## BeTl2GeTe4 (I-42m)
HSE results
ΔEf: -0.29 eV per atom

## Ag4CuIn (P4/mmm)
r²SCAN results
ΔEf: 0.05 eV per atom

## ZnTe (zinc telluride) (P6_3mc)
r²SCAN results
ΔEf: -0.56 eV per atom
measured: ZnTe (zincblende, F-43m): formation enthalpy = -120.5 kJ/mol (298 K)

## IrCu3Al6 (P3m1)
r2SCAN+SOC results
remark: doubtful: it includes the strain energy of another functional's geometry
ΔEf: -0.44 eV per atom